## SrCaCuGe2Si (Fmmm, no. 69), titanium replacing calcium (Ti_Ca), site fraction 1/4
HSE results
DOS near E_F (about ±0.4 eV): 0.150 states/eV per atom
degree of spin polarisation around E_F: -4.14 %
total spin moment m_s of the cell: 1.94 Bohr magnetons
highest spin magnetic moment among all atomic sites: 1.726 Bohr magnetons

## Mg4Pd5Bi4 (R3m, no. 160)
HSE results
DOS near E_F (about ±0.4 eV): 0.297 states/eV per atom

## Pd5Ag4Zn (P4/mmm)
GGA-PBEsol results
DOS near E_F (about ±0.4 eV): 0.508 states/eV per atom

## PtPdAgGa (P4mm, no. 99), tin replacing gallium (Sn_Ga), site fraction 1/8
GGA-PBEsol results
DOS near E_F (about ±0.4 eV): 0.278 states/eV per atom

## Zr5N2 (P-1, no. 2)
HSE results
DOS near E_F (about ±0.4 eV): 0.462 states/eV per atom

## Sc6PtSn2 (P31m), neutral Pt interstitial, 27-atom cell
GGA-PBEsol results
DOS near E_F (about ±0.4 eV): 1.065 states/eV per atom

## Hf2Pd (Fd-3m), neutral Pd vacancy, 24-atom cell
GGA-PBEsol results
DOS near E_F (about ±0.4 eV): 1.164 states/eV per atom

## Mg8Au3Bi2 (Cmmm, no. 65)
HSE results
DOS near E_F (about ±0.4 eV): 0.220 states/eV per atom

## L12 Ni3Fe (Pm-3m, no. 221)
HSE results
DOS near E_F (about ±0.4 eV): 0.239 states/eV per atom
degree of spin polarisation around E_F: -9.58 %
highest spin magnetic moment among all atomic sites: 3.544 Bohr magnetons
observed: ordered moment = 3.1 μB (single crystal, for Fe, 300 K, atomically ordered, neutron scattering)

## Sn5Ge7 (P2, no. 3)
MS0 results
DOS near E_F (about ±0.4 eV): 0.067 states/eV per atom

## Sr2MgCu3As4 (P-4m2, no. 115)
HSE results
DOS near E_F (about ±0.4 eV): 0.106 states/eV per atom

## Zr3InC (Pm-3m, no. 221)
TM results
DOS near E_F (about ±0.4 eV): 0.540 states/eV per atom

## Sc4SnBiN2 (P-6m2, no. 187), neutral antisite bismuth on the tin sublattice (Bi_Sn), supercell size: 32 atoms
r²SCAN results
DOS near E_F (about ±0.4 eV): 0.454 states/eV per atom

## SrZn4Ge3 (P4/mmm, no. 123), neutral interstitial zinc (Zn_i), supercell size: 32 atoms
r²SCAN results
DOS near E_F (about ±0.4 eV): 0.208 states/eV per atom

## RhBi4 (C2/m, no. 12), neutral nitrogen in an interstitial position (N_i), supercell size: 30 atoms
vdW-DF-cx results
DOS near E_F (about ±0.4 eV): 0.515 states/eV per atom

## Ti3Fe8Al (P3m1, no. 156), manganese replacing titanium (Mn_Ti) (next to 1 Al, 12 Fe and 3 Ti), site fraction 1/9
optPBE-vdW results
remark: doubtful
DOS near E_F (about ±0.4 eV): 1.015 states/eV per atom
degree of spin polarisation around E_F: 1.46 %
total spin moment m_s of the cell: 37.88 Bohr magnetons
highest spin magnetic moment among all atomic sites: 3.240 Bohr magnetons

## L12 PdCu3, arsenic replacing copper (As_Cu), x_As = 8.33%
r²SCAN results
DOS near E_F (about ±0.4 eV): 0.262 states/eV per atom

## Y2CuCo3Ge4 (P-4m2, no. 115), neutral missing cobalt atom (v_Co) (5-fold site), supercell size: 30 atoms
GGA-PBEsol results
DOS near E_F (about ±0.4 eV): 0.714 states/eV per atom
degree of spin polarisation around E_F: -9.22 %
highest spin magnetic moment among all atomic sites: 0.721 Bohr magnetons

## BaAuGe (P63/mmc, no. 194)
TM results
DOS near E_F (about ±0.4 eV): 0.735 states/eV per atom

## Pd2AuZn (P4/mmm, no. 123)
LDA results
DOS near E_F (about ±0.4 eV): 0.295 states/eV per atom

## Ta3NbC4 (R-3m, no. 166)
r²SCAN results
DOS near E_F (about ±0.4 eV): 0.313 states/eV per atom

## Sr2NiAuAl4 (Pm, no. 6)
GGA-PBEsol results
DOS near E_F (about ±0.4 eV): 0.456 states/eV per atom

## Y6Pd4MgGa (I4/mmm, no. 139)
GGA-PBEsol results
DOS near E_F (about ±0.4 eV): 0.691 states/eV per atom
largest normal-mode wavenumber at the simulation cell's Brillouin-zone center: 247.5 cm^-1
E_mix (ref. Y3Pd2Mg and Y3Pd2Ga, both P4/mmm): 1.663 meV/atom

## Sr2Rh5Ge4 (Fmmm, no. 69)
HSE results
DOS near E_F (about ±0.4 eV): 0.316 states/eV per atom

## PtPdSi (Pnma, no. 62), neutral missing palladium atom (v_Pd), supercell size: 24 atoms
HSE12 results
DOS near E_F (about ±0.4 eV): 0.148 states/eV per atom

## Ti5Ga3 (C2/c, no. 15)
HSE results
DOS near E_F (about ±0.4 eV): 0.428 states/eV per atom
degree of spin polarisation around E_F: 10.05 %
highest spin magnetic moment among all atomic sites: 0.741 Bohr magnetons

## TiNb4Ge3 (I4/mcm, no. 140)
GGA-PBEsol results
DOS near E_F (about ±0.4 eV): 0.643 states/eV per atom

## Mo2GaC MAX phase (P63/mmc), Li substituting for Mo, 1 in 16
r²SCAN results
DOS near E_F (about ±0.4 eV): 0.507 states/eV per atom

## Ba3FeN3 (P63/m, no. 176), boron replacing nitrogen (B_N), site fraction 1/12
HSE results
DOS near E_F (about ±0.4 eV): 0.077 states/eV per atom
degree of spin polarisation around E_F: -15.58 %
total spin moment m_s of the cell: 1.999 Bohr magnetons
highest spin magnetic moment among all atomic sites: 1.812 Bohr magnetons

## Hf5Te4 (I4/m), In substituting for Hf (13-fold site), 1 in 15
r2SCAN+SOC results
DOS near E_F (about ±0.4 eV): 0.520 states/eV per atom

## Chevrel-phase SrMo6S8, selenium replacing sulfur (Se_S) (3-fold site), site fraction 1/16
HSE results
DOS near E_F (about ±0.4 eV): 0.360 states/eV per atom

## ZrTiN2 (C2, no. 5)
BEEF-vdW results
DOS near E_F (about ±0.4 eV): 0.406 states/eV per atom